DFT results

Q: What does r2SCAN on HSE06 geometries give for the (B_Si–Cl_C) defect complex in 4H-SiC (4H polytype, charge +1, spin 1/2, on the hexagonal site of C and the quasi-cubic site of Si, about C1 symmetry, nucleus: Cl with 3 Si at 2.20 to 2.48 Å and 1 B at 2.36 Å, part of the defect, 2.48 Å from the atom with the most spin) (remark: the sign means little, as η is near 1)?
A: The quadrupole coupling eQVzz/h of ³⁵Cl is 18.6 MHz.